DFT results

1. Li2TaNbO6 (R3): revPBE (remark: doubtful: it includes the strain energy of another functional's geometry) ΔH$_f$ -2.48 eV/atom
2. Pt$_2$Co$_2$GeSi$_3$ (Pm, #6): SevenNet-0 (machine-learned potential) ΔH$_f$ -0.58 eV/atom
3. ZrSi$_4$C$_5$ (I$\bar{4}$, #82): SevenNet-l3i5 (machine-learned potential) ΔH$_f$ -0.19 eV/atom
4. Sc$_2$GaAl$_3$N$_6$ (C2/m, #12): PBE ΔH$_f$ -1.11 eV/atom